Computed values

Crystal & Symmetry & Functional & Result \\
\hline
cobalt digermanide & Cmce & vdW-DF3-opt2 & near-Fermi-level density of states (DOS, window half-width ≈ 0.4 eV) 0.464 states/eV per atom \\
copper trifluoride & C2/m & TASK & calculated E$_g$ 1.56 eV \\
Cd6Te3S2Se & Cm & DFT (r2SCAN) & cell volume per atom 30.6 Å^3/atom \\
BaIr2BP & I4mm & HISS & near-Fermi-level density of states (DOS, window half-width ≈ 0.2 eV) 0.190 states/eV per atom \\